Q: What does r2SCAN+rVV10 give for Cs7KTl4Mn4Br8Cl16 (C2)?
A: The ΔHf is -1.67 eV/atom.

Task: estimate the r2SCAN result for BaHfSnTe5 (P1).
Answer: ΔHf -0.92 eV/atom

Q: What does r2SCAN+rVV10 give for Ca3C3I2 (Cmcm)?
A: The ΔHf is -0.80 eV/atom.

Q: What does r2SCAN+rVV10 give for Bi2TeS2 (Pnma)?
A: The ΔHf is -0.35 eV/atom.

Q: What does r2SCAN give for Cs2HgPb (Cmcm)?
A: The ΔHf is -0.32 eV/atom.

Task: estimate the r2SCAN result for Ru4B (P-6m2).
Answer: ΔHf -0.10 eV/atom

Q: What does r2SCAN+rVV10 give for Cu2Mo2S5 (P-3)?
A: The ΔHf is -0.66 eV/atom.

Q: What does r2SCAN+rVV10 give for TiCu4As2P2 (P3m1)?
A: The ΔHf is -0.31 eV/atom.

Task: estimate the r2SCAN result for Cs2AuBi (Cmcm).
Answer: ΔHf -0.55 eV/atom

Q: What does r2SCAN give for Sr2GaRu2VO10 (P1)?
A: The ΔHf is -2.19 eV/atom.

Q: What does r2SCAN give for Mn6Fe (C2/m)?
A: The ΔHf is 0.03 eV/atom.

Task: estimate the r2SCAN+U result for Sr3NiO3(O2) (Pmm2).
Answer: ΔHf -2.28 eV/atom

Q: What does r2SCAN+rVV10 give for VCr2CoAs3 (P21/m)?
A: The ΔHf is -0.39 eV/atom.

Task: estimate the r2SCAN result for Cu3Ni2Al3S8 (P1).
Answer: ΔHf -0.82 eV/atom

Task: estimate the r2SCAN result for ZnRu2O5 (Cc).
Answer: ΔHf -1.21 eV/atom

Task: estimate the r2SCAN+rVV10 result for Y2Cr2S5 (P21/m).
Answer: ΔHf -1.66 eV/atom